AgNp4O12 (space group P-1) by r²SCAN => conduction-band effective mass 2.90 mₑ
orthorhombic AsCl₃F₆S (space group No. 19) by r2SCAN+rVV10 => conduction-band effective mass 23.00 mₑ
LiNp2MoO8 (space group Cmmm) by r²SCAN => conduction-band effective mass 1.50 mₑ
rhombohedral As₂CdK₂Rb₂ (space group No. 166) by r2SCAN+rVV10 => conduction-band effective mass 0.26 mₑ
triclinic Br₈NaOs₂ (space group No. 2) by r2SCAN+rVV10 => conduction-band effective mass 9.10 mₑ
hexagonal Br₄H₂ScY (space group No. 187) by r2SCAN+rVV10 => conduction-band effective mass 5.70 mₑ
trigonal Bi₂Cs₃K₂Rb (space group No. 156) by r2SCAN+rVV10 => conduction-band effective mass 0.16 mₑ
monoclinic GaK₃S₃ (space group No. 12) by r2SCAN+rVV10 => conduction-band effective mass 0.37 mₑ
orthorhombic Ca₅Ga₂Sb₆ (space group No. 55) by r2SCAN+rVV10 => conduction-band effective mass 0.29 mₑ
orthorhombic C₄N₆Pb (space group No. 62) by r²SCAN => conduction-band effective mass 4.10 mₑ
monoclinic AlNaO₈Se₂ (space group No. 12) by r²SCAN => conduction-band effective mass 0.59 mₑ
orthorhombic C₅H₇O₂Tl (Tl(acac)) (space group No. 45) by r2SCAN+rVV10 => conduction-band effective mass 1.60 mₑ
monoclinic CaFeLaO₆Ti (space group No. 7) by r2SCAN+U => conduction-band effective mass 3.90 mₑ
monoclinic AgCa₂O₆Pu (space group No. 12) by r²SCAN => conduction-band effective mass 6.60 mₑ
orthorhombic Br₅In₂LiMn (space group No. 36) by r2SCAN+U+rVV10 => conduction-band effective mass 0.58 mₑ
rhombohedral Cl₂SeSr₂ (space group No. 166) by r2SCAN+rVV10 => conduction-band effective mass 0.66 mₑ
Pr3Si2S8Cl (space group C2/c) by r²SCAN => conduction-band effective mass 1.80 mₑ
delafossite YCuO2 (space group R-3m) by r²SCAN => conduction-band effective mass 0.71 mₑ
monoclinic DyEr₂Li₃S₆ (space group No. 12) by r²SCAN => conduction-band effective mass 0.47 mₑ
monoclinic Br₄KOTa (space group No. 5) by r2SCAN+rVV10 => conduction-band effective mass 1.80 mₑ
ZnPbP14 (space group Pnma) by r²SCAN => conduction-band effective mass 1.00 mₑ
monoclinic Fr₅H₆K (space group No. 12) by r2SCAN+rVV10 => conduction-band effective mass 0.43 mₑ
triclinic C₁₂H₆N₂S₃ (space group No. 2) by r2SCAN+rVV10 => conduction-band effective mass 7.40 mₑ
trigonal AgMoO₆Ta (space group No. 163) by r²SCAN => conduction-band effective mass 1.90 mₑ